When Y3PdAl3Si2 (space group P-62m) is calculated with r²SCAN, the 300 K lattice-scattering resistivity in the basal plane is 44.88 uOhm cm, the c-axis ρe-ph at 300 K is 64.45 uOhm cm, the electron-phonon coupling constant λ is 0.463 and the electron mean free path at 300 K is 6.049 nm. We ran r²SCAN on AuCu5 (space group P-62m) and found that its 300 K lattice-scattering resistivity in the basal plane is 3.245 uOhm cm, its c-axis ρe-ph at 300 K is 3.220 uOhm cm, its electron-phonon coupling constant λ is 0.196 and its electron mean free path at 300 K is 25.70 nm. When ZrNi2Si2 (space group I4/mmm) is calculated with r²SCAN, the 300 K lattice-scattering resistivity in the basal plane is 16.02 uOhm cm, the c-axis ρe-ph at 300 K is 8.680 uOhm cm, the electron-phonon coupling constant λ is 0.299 and the electron mean free path at 300 K is 8.539 nm. We ran r²SCAN on TiNi6Si4 (space group P-6m2) and found that its 300 K lattice-scattering resistivity in the basal plane is 64.82 uOhm cm, its c-axis ρe-ph at 300 K is 37.66 uOhm cm, its electron-phonon coupling constant λ is 0.301 and its electron mean free path at 300 K is 4.398 nm. We ran r²SCAN on BaCo2GeP (space group I4mm) and found that its 300 K lattice-scattering resistivity in the basal plane is 17.59 uOhm cm, its c-axis ρe-ph at 300 K is 37.94 uOhm cm, its electron-phonon coupling constant λ is 0.233 and its electron mean free path at 300 K is 10.28 nm. We ran r²SCAN on fcc gold (uniaxial strain ε = +0.75% along [111]) (remark: doubtful: the cell may not be fully relaxed) and found that its 300 K lattice-scattering resistivity in the basal plane is 2.837 uOhm cm, its c-axis ρe-ph at 300 K is 2.946 uOhm cm, its electron-phonon coupling constant λ is 0.210 and its electron mean free path at 300 K is 30.75 nm. In the lab, unstrained Au (Fm-3m) shows a resistivity of 2.35 μΩ cm (DC), a resistivity of 2.3 μΩ cm (298 K) and an electron–phonon coupling constant of 0.13 (femtosecond pump-probe reflectivity). When platinum silicide (PtSi) (space group P4/nmm) is calculated with GGA-PBEsol, the 300 K lattice-scattering resistivity in the basal plane is 10.14 uOhm cm, the c-axis ρe-ph at 300 K is 8.357 uOhm cm, the electron-phonon coupling constant λ is 0.166 and the electron mean free path at 300 K is 26.17 nm. As measured, PtSi (Pnma) has a resistivity of 30 μΩ cm. As measured, PtSi (phase not stated) has a resistivity of 28 μΩ cm (single crystal, high-purity bulk). When CaCuGa2Ge (space group I4mm) is calculated with r²SCAN, the 300 K lattice-scattering resistivity in the basal plane is 8.498 uOhm cm, the c-axis ρe-ph at 300 K is 39.55 uOhm cm, the electron-phonon coupling constant λ is 0.288 and the electron mean free path at 300 K is 16.71 nm.